LAK on r²SCAN geometries run on amorphous phase of InGaZnO₄ (3 K/ps quench), O atom (bonded to 1 In and 2 Ga; to 2 In and 2 Ga without the defect; 3.25 Å from the defect) at an O vacancy (charge +2; the missing O was bonded to 1 In, 1 Ga and 2 Zn; nearest metals Zn at 1.8 Å, Zn at 1.8 Å, Ga at 2.7 Å, In at 3.0 Å and Zn at 3.0 Å) (remark: such values missed their lab check; a learned potential made the glass; includes a lasting rearrangement of the glass) finished: quadrupole coupling C_Q of ¹⁷O = -4.40 MHz